DFT results

r2SCAN gives an O atom (bonded to 2 In and 1 Ga; 3.79 Å from the defect) at an O vacancy (charge +2; the missing O was bonded to 3 Ga; nearest metals Ga at 2.2 Å, Ga at 2.6 Å, Ga at 2.9 Å, Ga at 3.1 Å and Ga at 3.1 Å) in a-InGaO (In:Ga = 1:5) (remark: such values missed their lab check; a learned potential made the glass) a C_Q (e²qQ/h) of ¹⁷O of 4.61 MHz and an EFG asymmetry parameter η of 0.73. HSE06 on r2SCAN geometries gives an O atom (bonded to 3 Ga; 2.64 Å from the defect) at an O vacancy holding one H (charge +1; as H on metal; the missing O was bonded to 2 Ga and 1 Zn; nearest metals Ga at 1.6 Å, Zn at 2.4 Å, Ga at 2.4 Å, Ga at 3.1 Å and Ga at 3.1 Å) in a-GaZnO (Ga:Zn = 2:1) (remark: such values missed their lab check; a learned potential made the glass) a C_Q (e²qQ/h) of ¹⁷O of 5.16 MHz.